a free-standing (011) film of 8 cation layers cut from polar orthorhombic (Pca21) Hf0.5Zr0.5O2, polar axis c, Hf and Zr in alternate planes, with 1 HCl taken up on each face per 37 Å² cell
functional: LDA on r2SCAN+rVV10 geometries
remark: not checked against measurements; it may have no barrier to the lower form; sensitive to the arrangement of H; only metastable
vacuum level of the positively polarized surface relative to the negatively polarized surface: -1.82 eV

a free-standing (001) film of 6 cation layers cut from polar orthorhombic (Pca21) HfO2, polar axis c, 1×2 cell, with 3 × (F⁻ added on the positive face and O replaced by F on the negative face) per 52 Å² cell
functional: PBEsol on r2SCAN+rVV10 geometries
remark: not checked against measurements; it may have no barrier to the lower form; only metastable
vacuum level of the positively polarized surface relative to the negatively polarized surface: -0.15 eV

unsupported (101) nanosheet comprising 8 cationic layers of orthorhombic Pca21-ZrO₂, polar axis c, with 1 × (O added as a peroxide) on each face per 37 Å² cell
functional: LDA on r2SCAN+rVV10 geometries
remark: not checked against measurements; it may have no barrier to the lower form; only metastable
vacuum level of the positively polarized surface relative to the negatively polarized surface: -2.66 eV

a free-standing (0001) film of 6 cation layers cut from wurtzite (P63mc) ZnO, 2×2 cell, with 3 × (OH⁻ added on the positive face and H⁺ added on the negative face) per 36 Å² cell
functional: r2SCAN on r2SCAN+rVV10 geometries
remark: not checked against measurements; unsure, as the film's gap is nearly or fully closed in r2SCAN+rVV10; sensitive to the arrangement of H
vacuum level of the positively polarized surface relative to the negatively polarized surface: 2.24 eV